Calculated properties

We ran PBEsol on rhombohedral Au₃NbS₃Se (R3m) and found that its Debye temperature (elastic) is 196.2 K.